Q: What does DFT-PBEsol give for an aluminum adatom on tungsten (110) (remark: the same calculation in r2SCAN+rVV10 missed its lab check on barriers)?
A: The surface migration energy by the hopping mechanism, easiest direction is 0.555 eV.

Task: estimate the HISS result for N2 as a molecular interstitial in an amorphous oxide with cation composition In:Zn = 1:5 (E_F = E_C, N2 gas reference, site bordering a void, molecular N2 for q = 0, one N without metal bonds, the other with N–In bond length 2.57 Å) (remark: a learned potential made the glass; not checked against measurements; without dispersion; one site in one model).
Answer: energy required to form the defect in charge state 0 1.15 eV

Q: What does RPBE//rev-vdW-DF2 give for OH adsorbed on Al/Co-terminated CoAl(110) (surface cell area 0.91 nm²) (remark: not checked against measurements; lies above a mixture of thinner and denser layers in rev-vdW-DF2)?
A: The E_form per adsorbate (mean, 6.6 nm⁻², reference states H2O(g), H2(g)) is -0.35 eV and the E_form per adsorbate (mean, 8.8 nm⁻², reference states H2O(g), H2(g)) is -0.35 eV.

Task: estimate the HSE06 ΔSCF on r2SCAN+rVV10 geometries result for an O atom (bonded to C and Al; accepting 2 H bonds from N) of intact adsorbed AlMe2(OiPr) on AlN(0001), with NH2 on three in four of the top Al atoms and NH3 on the rest (coverage 1.00 per nm²) (remark: its lab check passed, but had no case like this; the slab has an unscreened polarization field; the slab's own field lowers the top's lines by roughly 0.55 eV against the substrate's).
Answer: O 1s core-electron binding energy (CEBE) from the adsorbate-free substrate's vacuum level on a scale anchored to one measured line 534.79 eV

Q: What does a collision-limit estimate on ωB97M-V//PBE0-D3(BJ) give for the gas-phase reaction Ni(nacnac)2 → Ni(nacnac) + nacnac (nacnac: N,N'-dimethyl-2,4-pentanediiminato) (remark: not checked against measurements)?
A: The log10(k∞,max/s⁻¹) at 200 °C is -18.8, the log10(k∞,max/s⁻¹) at 300 °C is -11.9 and the log10(k∞,max/s⁻¹) at 400 °C is -7.0.

Q: What does ωB97X-D3(BJ) give for gaseous GeOI2 (name: diiodooxogermanium)?
A: The r(Ge-O) is 1.625 angstrom, the distance from the germanium centre to a ligand iodine atom is 2.447 angstrom, the θ(I–Ge–I) is 110 deg and the I–Ge–O interatomic angle is 125 deg.

Q: What does PBE0-D3(BJ) give for the gas-phase reaction Hf(NHMe)(OMe)3 → Hf(OMe)3 + NHMe?
A: The length of the Hf-N bond to the dissociating ligand before dissociation is 2.032 angstrom, the cumulative Wiberg-Mayer bond order of the leaving ligand to the remaining fragment is 0.97, the inverse compliance constant of the breaking bond is 311 N/m, the sum of Bader atomic charges over the leaving ligand in the reactant is -0.61 e and the non-ZPE-corrected dissociation energy to fragments in their unrelaxed geometries is 414 kJ mol⁻¹.

Task: estimate the DFT-HSE06 result for Sn13Ni4Ca7 (space group P4/m) (r2SCAN-optimized geometry).
Answer: resistivity–mean free path product for transport along a, constant-λ approximation 47.8 ×10⁻¹⁶ Ω m², ρ₀λ product along c (constant mean free path approximation) 16.2 ×10⁻¹⁶ Ω m² and ratio λ/⟨σ⟩ of mean free path to direction-averaged conductivity (constant λ) 29.0 ×10⁻¹⁶ Ω m²

Task: estimate the DFT-r2SCAN result for an O atom (bonded to 3 In and 1 Zn at 2.12 to 2.23 Å) in amorphous indium gallium zinc oxide with an atomic ratio of In:Ga:Zn = 4:2:3 (sample 1, generated by quenching, no defect introduced) (remark: such values missed their lab check; a learned potential made the glass; the sign means little, as η is near 1).
Answer: nuclear quadrupole coupling constant C_Q of ¹⁷O -2.12 MHz and asymmetry parameter η of the electric field gradient tensor 0.95

Q: What does HSE06-D3(BJ)//r2SCAN+rVV10 give for the reaction SiMe2(nBu)(NMe2) → SiMe2(nBu)* + NMe2* (SiMe2(nBu)(NMe2) = butyl(dimethylamino)dimethylsilane) on amorphous HfO2 with 6.7 OH per nm² (1.19 nm² cell) (remark: not checked against measurements; one patch of a glass that a learned potential made)?
A: The reaction energy from the separated reactants to the adsorbed products is 0.09 eV.

Q: What does optB88-vdW//rev-vdW-DF2 give for the surface reaction Ta((CH3)3CN)(ads) → Ta(ads) + (CH3)3CN(ads) on Al3Ta(110) (Al termination) (remark: this method puts whole depositions too far uphill)?
A: The energy of reaction with all species adsorbed separately is 0.69 eV.

Q: What does DFT-r2SCAN give for F on O's site next to N on O's site in HfZrO4 (space group Pc) (polar orthorhombic phase, Hf and Zr in alternate (001) planes, charge 0, on the O site with 2 Zr at 2.04 to 2.16 Å and 1 Hf at 2.13 Å and the O site with 2 Hf at 2.12 to 2.24 Å and 2 Zr at 2.15 to 2.26 Å)?
A: The q_Bader(O) averaged over 2 atoms 3.1 Å from the defect center is -1.33 e, the Bader charge on a single Hf atom at 3.2 Å from the defect centre is 2.62 e, the Bader charge on a single O atom at 3.2 Å from the defect centre is -1.33 e, the Bader charge on a single Zr atom at 3.4 Å from the defect centre is 2.68 e, the Bader charge on a single O atom at 3.5 Å from the defect centre is -1.32 e and the Bader charge on a single O atom at 3.8 Å from the defect centre is -1.34 e.

Q: What does ωB97X-D3(BJ) give for gaseous Nb(NtBu)Cl3 (name: (tert-butylimido)trichloroniobium)?
A: The zero point energy (ZPE) is 3.581 eV.

Task: estimate the r2SCAN+rVV10 result for the reaction Ga* + 3 F* + Hhfac(g) → Ga vacancy + GaF2(hfac)(g) + HF(g) at a top Ga atom (originally bonded to 3 F and 2 O) on (010) surface of fluorinated β-Ga2O3, 11.6 F atoms/nm² (1.37 nm² surface cell) (remark: this method missed its lab check on which materials etch; the surface is metastable, as it has a lower form).
Answer: overall reaction energy, normalized per atom removed 4.12 eV

Q: What does ωB97M-V//ωB97X-D3(BJ) give for Sn⁺ production in the gas phase through e⁻ + SnCl → Sn⁺ + Cl + 2e⁻ (remark: not checked against measurements)?
A: The thermodynamic energy threshold E_thr at 0 K is 10.92 eV.

Q: What does DFT-r2SCAN give for the Σ29 (520)[001] symmetric tilt grain boundary in diamond-cubic Si?
A: The nearest-neighbor Si-Si distance is 2.29 angstrom.

Task: estimate the PBE0-D3(BJ)//ωB97X-D3(BJ) result for gaseous GaF3(C2H4) (name: (ethylene)trifluorogallium) (remark: not checked against measurements).
Answer: vertical ionization energy 12.07 eV, adiabatic ionisation potential (AIP) for forming the cation as weakly bound fragments 10.42 eV, EA_ad (rearranged anion structure) 1.95 eV and vertical detachment energy of the rearranged anion 3.31 eV

Task: estimate the LAK result for LaPd2Si2 (space group I4/mmm) (remark: not checked against measurements).
Answer: ballistic conductance per unit area across the (001) plane 0.734 ×10¹⁵ S/m², ballistic conductance per unit area across the (100) plane 0.524 ×10¹⁵ S/m², ballistic conductance per unit area across the (110) plane 0.511 ×10¹⁵ S/m², ballistic conductance per unit area across the (101) plane 0.583 ×10¹⁵ S/m², ballistic conductance per unit area across the (111) plane 0.542 ×10¹⁵ S/m² and mean ballistic G/A, averaged over all planes 0.613 ×10¹⁵ S/m²

Task: estimate the a collision-limit estimate on ωB97M-V//PBE0-D3(BJ) result for the gas-phase reaction SnCl(OH)3 → Sn(OH)3 + Cl (remark: not checked against measurements).
Answer: log10(k∞,max/s⁻¹) at 200 °C -23.8, log10(k∞,max/s⁻¹) at 300 °C -16.8 and log10(k∞,max/s⁻¹) at 400 °C -11.9

Task: estimate the DFT-r2SCAN result for a Ga atom (bonded to 4 O; 3.59 Å from the defect) at an O vacancy (charge 0; the missing O was bonded to 1 In, 1 Ga and 1 Zn; nearest metals Ga at 1.4 Å, In at 1.8 Å, Zn at 2.4 Å, Zn at 3.2 Å and Zn at 3.3 Å) in amorphous indium gallium zinc oxide with an atomic ratio of In:Ga:Zn = 1:1:2 (remark: such values missed their lab check; a learned potential made the glass).
Answer: C_Q (e²qQ/h) of ⁷¹Ga -18.3 MHz and asymmetry parameter η of the electric field gradient tensor 0.68

Q: What does transition-state theory on rev-vdW-DF2//r2SCAN+rVV10 give for the reaction Mo(NMe2)4 → C8H23MoN4* + H* (by C-H scission; Mo(NMe2)4 = tetrakis(dimethylamido)molybdenum) at a full inhibitor layer of bis(dimethylamino)dimethylsilane (bound by SiMe2(NMe2)2 → SiC6H17N2* + ½ H2; 2.0 per nm²) on bare molybdenum(110) (at a gas pressure of 10 Pa, in a 1.54 nm² simulation cell) (remark: not checked against measurements; a product has no bond to the surface, and might desorb; the inhibitors move aside, over an unknown barrier; with estimated vibrations)?
A: The log10 of the reverse rate constant in s⁻¹ at 250 °C is 2.3.

Q: What does LC-ωPBE-D3(BJ)/SMD//B3LYP-D4 give for the oxidation of the Si-H bond in the SiGe cluster model Si(GeH3)(SiH3)2-H by aqueous peracetic acid (one-step oxidation pathway at c_etchant = 1 M, model with 3 additional explicit H₂O) (remark: this method missed its lab check; the change with temperature is unreliable; B3LYP-D4 and ωB97M-V disagree, so the saddle may be misplaced)?
A: The log10 of the per-bond transition state theory rate in s⁻¹ at 80 °C in 1 M etchant is -12.7.

Task: estimate the r2SCAN-D4//PBE0-D3(BJ) result for the gas-phase reaction GaH2(NiPr2) → GaH2 + NiPr2 (remark: not checked against measurements).
Answer: BDE at 298 K 308.0 kJ mol⁻¹

Task: estimate the RPBE on r2SCAN+rVV10 geometries result for one Re atom on a perfect, vacancy-free 1T-SnS2 ML sheet (freestanding) (remark: not checked against measurements; a trap on the path costs more to leave).
Answer: permeation barrier across the sheet, referenced to the landing site 1.53 eV

Task: estimate the DFT-r2SCAN result for C on O's site in tetragonal BaTiO3 (space group P4mm) (on the 2c site with 2 Ti neighbours at a mean 1.99 Å) (remark: the perfect host is probably unstable at 0 K).
Answer: d_min(C–O), q = +4 1.28 angstrom, off-centre displacement of the C atom at charge +4 1.01 angstrom, d_min(C–Ti), q = -2 1.89 angstrom and off-centre displacement of the C atom at charge -2 0.02 angstrom

Q: What does transition-state theory on rev-vdW-DF2//r2SCAN+rVV10 give for the reaction HfCp(NMe2)3 → C11H22HfN3* + H* (by C-H scission; HfCp(NMe2)3 = (cyclopentadienyl)tris(dimethylamido)hafnium) at a full inhibitor layer of 3-hexyne (bound by hexyne → C6H9* + ½ H2; 2.7 per nm²), less one molecule per cell, on bare Cu(111) (1.48 nm² cell, gas at 10 Pa) (remark: not checked against measurements; an unconfirmed saddle; the inhibitors move aside, over an unknown barrier; with estimated vibrations)?
A: The Arrhenius activation energy referenced to the adsorbed state at 250 °C is 0.95 eV, the log10 of the forward rate constant from the adsorbed state (s⁻¹) at 250 °C is 3.6, the log10 of the reverse rate constant in s⁻¹ at 250 °C is 11.0 and the log10 γ (γ = reaction probability per collision) at 250 °C is -8.5.

Task: estimate the DFT-HSE06 result for N_O in amorphous Ga-Zn oxide (Ga:Zn = 1:2) (O site, d(O–Ga) = 1.83, 1.85 Å and d(O–Zn) = 1.99 Å in the pristine structure, E_F = E_CBM, chemical potentials from ½N2 and ½O2) (remark: a learned potential made the glass; not checked against measurements, and a related check on crystals missed; a single hole may be bound too weakly; one site in one model).
Answer: energy required to form the defect in charge state 0 4.76 eV

Task: estimate the r2SCAN+rVV10 result for the band of the bend of CH bonded to two C and Ru (mixed with the bend of NH bonded to C and Ru; the 3rd highest in wavenumber of 7 such; one mode per cell) at the reacting site after the step aniline → NHPh* + H* (aniline dissociates at a bond to H) on bare Ru(0001) (1.0 nm² cell) (remark: not checked against measurements; the product may have lower forms).
Answer: per-cell infrared absorption intensity for light polarized normal to the surface 0.2 km/mol

Q: What does LAK on r2SCAN geometries give for a Ga atom (neighbours O at 1.85, 1.86, 1.86 and 1.94 Å; nearest metal Ga at 3.03 Å; 6.12 Å from the defect) at an O vacancy holding one H (charge 0; as H on metal; the missing O was bonded to 2 Ga and 1 Zn; nearest metals Ga at 1.7 Å, Ga at 1.8 Å, Zn at 3.1 Å, Zn at 3.4 Å and In at 3.8 Å) in amorphous InGaZnO4 of low density (5.24 g/cm³) (remark: a learned potential made the glass; this form is never the stable one in HSE06)?
A: The s-orbital spin population in the atom's PAW sphere is 0.002 electrons, the p-electron spin moment of the atom within its PAW sphere is 0.003 electrons and the spin-up minus spin-down d occupation in the atom's PAW sphere is 0.001 electrons.

Task: estimate the CCSD(T)//ωB97X-D3(BJ) result for gaseous La(SH)3 (name: tris(sulfanyl)lanthanum) (remark: not checked against measurements).
Answer: vertical ionization energy 9.47 eV, ionization energy (adiabatic) 8.46 eV, vertical EA 1.18 eV, adiabatic electron affinity (EA_a) 1.37 eV and vertical detachment energy of the anion 1.66 eV

Task: estimate the LAK on r2SCAN geometries result for the metal atom (of those within 4 Å) whose 1s level changes most at interstitial H (charge +1) in amorphous indium gallium zinc oxide with an atomic ratio of In:Ga:Zn = 3:1:2 (remark: such values missed their lab check; a learned potential made the glass; some sites aren't minima in HSE06; some sites include a lasting rearrangement of the glass).
Answer: absolute ⁷¹Ga C_Q (mean of 6 sites where that metal is Ga) 16.7 MHz, lowest absolute value of e²qQ/h (C_Q) for ⁷¹Ga among 6 such sites occupied by gallium 8.3 MHz, maximum absolute ⁷¹Ga quadrupolar coupling constant C_Q among 6 sites where that atom is Ga 26.9 MHz and 1σ dispersion of the absolute quadrupole coupling constant C_Q of gallium-71 over 6 sites occupied by gallium 7.3 MHz

Q: What does DFT-r2SCAN give for an In atom (bonded to 5 O; 2.52 Å from the defect) at interstitial H (charge -1; as a hydroxyl; nearest metals Zn at 2.4 Å, Zn at 2.5 Å, In at 2.5 Å, In at 2.9 Å and In at 3.3 Å) in amorphous indium gallium zinc oxide with an atomic ratio of In:Ga:Zn = 5:1:3 (remark: such values missed their lab check, which had only other elements; a learned potential made the glass; it may ionize in a larger cell; metals trap two of the electrons, and in HSE06 such forms are almost never as stable as charge +1; includes a lasting rearrangement of the glass)?
A: The indium-115 quadrupolar coupling C_Q is 264 MHz and the asymmetry parameter η of the electric field gradient tensor is 0.63.